Within GGA-PBEsol, ordered Zr₀.₅Ti₀.₅Ir₃ (space group No. 123) is found to have a bulk modulus of 310 GPa.
Within r²SCAN, BaMg₃O₄ (space group No. 221) (remark: doubtful) is found to have a hole mass (harmonic mean over directions) of 0.635 m_e.